r²SCAN with half a core hole gives an O atom (neighbours In at 2.16 Å (which has 6 O), In at 2.16 Å (6 O), In at 2.18 Å (5 O), In at 2.32 Å (6 O)) in amorphous InZnO_x (In/Zn = 1/3) (defect-free, melt-quenched sample 1, broadened by 1 eV, energy scale aligned to the experimental peak of ZnO) (remark: not checked against measurements; a learned potential made the glass) a peak cross-section of the O K-edge absorption (1st of 2 peaks) of 1.11 Mb and a peak cross-section of the O K-edge absorption (2nd of 2 peaks) of 0.93 Mb.

r²SCAN with a full core hole predicts that an O atom (neighbours In at 2.07 Å (which has 5 O), In at 2.10 Å (6 O), In at 2.16 Å (6 O)) in amorphous indium gallium zinc oxide with an atomic ratio of In:Ga:Zn = 10:1:1 (defect-free, melt-quenched sample 2, broadened by 1 eV, energy scale aligned to the experimental peak of ZnO) (remark: not checked against measurements; a learned potential made the glass) has a peak cross-section of the O K-edge absorption (1st of 3 peaks) of 1.03 Mb, a peak cross-section of the O K-edge absorption (2nd of 3 peaks) of 0.81 Mb and a peak cross-section of the O K-edge absorption (3rd of 3 peaks) of 0.63 Mb.

LAK with a full core hole on r²SCAN geometries gives an O atom (neighbours Ga at 1.81 Å (which has 4 O), Zn at 2.01 Å (4 O), In at 2.13 Å (5 O); 2.88 Å from the defect) at an O vacancy (charge 0; the missing O was bonded to 1 In and 2 Ga; nearest metals Ga at 1.5 Å, Ga at 1.7 Å, In at 2.4 Å, In at 3.2 Å and Ga at 3.6 Å) in a-InGaZnO4 obtained at a quenching rate of 3 K ps⁻¹ (1 eV smearing, energy calibration from the experimental ZnO peak position) (remark: not checked against measurements; a learned potential made the glass) a peak cross-section of the O K-edge absorption (1st of 3 peaks) of 1.10 Mb, a peak cross-section of the O K-edge absorption (2nd of 3 peaks) of 0.71 Mb and a peak cross-section of the O K-edge absorption (3rd of 3 peaks) of 0.39 Mb.

r²SCAN with a full core hole predicts that an O atom (neighbours Ga at 1.91 Å (which has 4 O), Ga at 1.98 Å (4 O), In at 2.23 Å (5 O), In at 2.27 Å (5 O)) in amorphous InGaO_x (In/Ga = 3/1) (defect-free, melt-quenched sample 1, broadened by 1 eV, energy scale aligned to the experimental peak of ZnO) (remark: not checked against measurements; a learned potential made the glass) has a peak cross-section of the O K-edge absorption (1st of 2 peaks) of 1.19 Mb and a peak cross-section of the O K-edge absorption (2nd of 2 peaks) of 0.90 Mb.

r²SCAN with a full core hole predicts that an O atom (of a hydroxyl; neighbours Zn at 2.14 Å (which has 5 O), In at 2.15 Å (6 O), In at 2.57 Å (6 O); H at 0.979 Å; 0.98 Å from the defect) at interstitial H (charge +1; as a hydroxyl; nearest metals Zn at 2.4 Å, In at 2.5 Å, In at 2.7 Å, Ga at 3.0 Å and In at 3.0 Å) in amorphous In-Ga-Zn oxide (In:Ga:Zn = 3:1:2) (1 eV broadening, energy scale calibrated to ZnO's measured peak) (remark: not checked against measurements; a learned potential made the glass) has a peak cross-section of the O K-edge absorption (1st of 3 peaks) of 1.05 Mb, a peak cross-section of the O K-edge absorption (2nd of 3 peaks) of 1.12 Mb and a peak cross-section of the O K-edge absorption (3rd of 3 peaks) of 0.35 Mb.

r²SCAN with half a core hole predicts that an O atom (neighbours Zn at 2.00 Å (which has 4 O), In at 2.09 Å (6 O), In at 2.10 Å (5 O)) in amorphous In-Ga-Zn oxide (In:Ga:Zn = 2:1:2) (defect-free, quenched sample 1, 1 eV broadening, energy scale calibrated to ZnO's measured peak) (remark: not checked against measurements; a learned potential made the glass) has a peak cross-section of the O K-edge absorption (1st of 3 peaks) of 0.74 Mb, a peak cross-section of the O K-edge absorption (2nd of 3 peaks) of 0.99 Mb and a peak cross-section of the O K-edge absorption (3rd of 3 peaks) of 0.99 Mb.

r²SCAN with a full core hole predicts that the mean spectrum of 8 random O atoms in amorphous indium gallium zinc oxide with an atomic ratio of In:Ga:Zn = 2:1:1 (defect-free, melt-quenched sample 1, broadened by 1 eV, energy scale aligned to the experimental peak of ZnO) (remark: not checked against measurements; a learned potential made the glass) has a peak cross-section of the O K-edge absorption (1st of 2 peaks) of 0.89 Mb and a peak cross-section of the O K-edge absorption (2nd of 2 peaks) of 0.76 Mb.

r²SCAN with half a core hole predicts that an O atom (neighbours Zn at 2.00 Å (which has 4 O), Zn at 2.04 Å (4 O), In at 2.11 Å (5 O), In at 2.29 Å (5 O)) in amorphous InZnO_x (In/Zn = 1/1) (defect-free, melt-quenched sample 4, broadened by 1 eV, energy scale aligned to the experimental peak of ZnO) (remark: not checked against measurements; a learned potential made the glass) has a peak cross-section of the O K-edge absorption (1st of 4 peaks) of 1.00 Mb, a peak cross-section of the O K-edge absorption (2nd of 4 peaks) of 0.89 Mb, a peak cross-section of the O K-edge absorption (3rd of 4 peaks) of 0.74 Mb and a peak cross-section of the O K-edge absorption (4th of 4 peaks) of 0.42 Mb.